Computed values

[r2SCAN+rVV10 with HSE06 band edges] rock-salt lead monoselenide, C_Se, chemical potentials referenced to the elemental phases (remark: not checked against measurements): defect formation energy E^f for a mid-gap Fermi level = 5.47 eV, defect charge state q (E_F at midgap) = -2 e
[PBEsol on rescaled r2SCAN geometries] ScAl (Pm-3m, #221), free-standing wire, 0.58 nm across and running along [111],, 8 atoms per unit cell, composition Al4Sc4, T = 300 K, transport along the wire axis (remark: not checked against measurements; partly reconstructed from the ideal cut): ballistic conductance at E − E_F = -0.2 eV = 1.33 G₀, ballistic conductance at E − E_F = -0.1 eV = 2.01 G₀, ballistic conductance at E − E_F = +0.1 eV = 2.45 G₀, ballistic conductance at E − E_F = +0.2 eV = 2.69 G₀
[HSE06 ΔSCF on r2SCAN geometries] zinc-blende ZnSe (F-43m, #216), (H_i + H_i) complex, charge 0, atom: Zn with 4 Se at 2.44 to 2.46 Å, 4.6 Å from the defect (remark: such values missed their lab check, which had only other elements): Zn 2p binding energy shift with respect to the pristine bulk = -0.02 eV
[HSE06-D3//r2SCAN+rVV10] BF3 adsorbed on an amorphous HfO2 surface carrying 6.7 F per nm², adsorbed without dissociation, 0.84/nm² (remark: not checked against measurements; one small patch, and a learned potential made the glass; the surface is metastable, as it has a lower form): adsorption energy, negative when adsorption is favourable = -1.53 eV
[DFT (r2SCAN)] beta-gallium sesquioxide (C2/m, #12), (V_Ga + S_O) complex, Ga site: 4-fold O coordination, mean distance 1.84 Å, O site: 3-fold Ga coordination, mean distance 1.87 Å, net moment 0 μB (q = +3) and 1 μB (q = +2) (remark: it has rearranged away from the named sites; the same atoms are lower as another defect; one charge is never the lowest (negative U); one vibration describes it poorly; such values missed their lab check): S (q = +3, from the q = +2 geometry) = 88, effective mode energy in charge state +3, one-dimensional +3/+2 configuration coordinate = 15 meV, effective mode energy in charge state +2, one-dimensional +3/+2 configuration coordinate = 20 meV
[r2SCAN+rVV10] clean (110) surface of molybdenum, surface Mo atom (bonded to H and 10 Mo, and to Si of the adsorbate; level with the adsorbate-free surface's top heavy atom; one of 2 alike) beside reacted SiH2(NHtBu)2 (split into C8H21N2Si (on Mo) and H (on Mo)), coverage 0.65 × 10¹⁴ cm⁻² (remark: other products may be lower): bond length d(Mo-H) = 1.83 Å, smallest bonded Mo–Mo distance = 2.65 Å, max. Mo-Mo bond distance = 3.22 Å, length of the Mo-Si bond to the adsorbed species = 2.51 Å
[r2SCAN+rVV10] substrate-free ZrO2 film with a thickness of 6 cation layers, cut parallel to the (010) plane of the polar Pca21 crystal, polar c axis, -1.5% in-plane biaxial strain, unpassivated (remark: not checked against measurements; it may have no barrier to the lower form; only metastable): surface energy γ (mean of both faces, relative to the equally strained crystal) = 2.16 J m-2, relative energy (unstrained monoclinic P21/c bulk taken as zero) = 639.7 meV per cation, E − E_min (E_min: lowest energy found for this film) = 131 meV per cation, unsigned vacuum potential jump ΔV_vac between opposite faces = 0.00 eV
[HISS] wurtzite aluminium nitride (P63mc, #186), Ta_Al, spin magnetic moments of 1 and 2 μB in charge states +1 and 0, respectively: ΔQ (+1/0) = 1.92 amu^½ Å, maximum ionic displacement between the +1 and 0 charge states = 0.12 Å